Simulation summary

r2SCAN run on rhombohedral Hf₂YbN₂ [R-3m, rhombohedral] finished: cell volume per atom = 15.0 A^3/atom
r2SCAN run on hexagonal Sc₂BeCO₂ [P6₃mc, hexagonal] finished: bulk modulus B0 = 171 GPa
r2SCAN run on Sr3(BO3)2 [R-3c], (01-15) surface finished: surface energy = 0.80 J m⁻²
a learned potential, on slabs that it relaxed and DFT didn't run on orthorhombic Bi₂O₃ [Pnma, orthorhombic] finished: average surface energy of the equilibrium crystal shape from slabs relaxed with a machine-learned potential rather than DFT = 0.43 J m⁻², relative area of the predominant {hkl} family on the equilibrium crystal shape (ECS), from MLIP-optimized slabs without DFT reoptimization = 35 %, equilibrium crystal shape (ECS) flatness (slabs relaxed by ML potential, not DFT) = 1.29, elongation of the equilibrium crystal shape from slabs relaxed with a machine-learned potential rather than DFT = 1.04, ECS sphericity from MLFF-relaxed slabs without DFT relaxation = 0.92
r2SCAN run on monoclinic Zr₆Hf₆Mg₂CaLi₁₈N₂₄ [C2/m, monoclinic] finished: mass per unit volume = 5.92 g/cm³, formation energy with respect to competing phases = 47 meV/atom, cohesive energy (E_coh) = 5.24 eV per atom
PBEsol run on AcCuSb2 [I4/mmm], (105) surface finished: surface energy = 0.79 J m⁻²
r2SCAN run on rhombohedral Au₄Ti₅C₄ [R-3m, rhombohedral] finished: mass per unit volume = 10.48 g/cm³, formation energy with respect to competing phases = 1 meV/atom, cohesive energy (E_coh) = 5.92 eV per atom, D(EF) = 0.24 per eV per atom
r2SCAN run on orthorhombic Fe₃As [Cmcm, orthorhombic] finished: E_f = -0.04 eV per atom
r2SCAN run on (11-20) rhombohedral ZnFe₉ surface [R-3m, rhombohedral] finished: surface energy = 2.32 J m⁻²
r2SCAN run on MgCdTe2 [Cmmm] finished: cell volume per atom = 36.2 A^3/atom
r2SCAN run on NaSr15Ir8Ta8O48 [P1], species: O2 finished: decomposition energy per O₂ released = 2.85 eV per molecule, mass loss as O₂ in the first decomposition step = 1.9 %
r2SCAN run on cubic PdSbP [P2₁3, cubic] finished: bulk modulus B0 = 119 GPa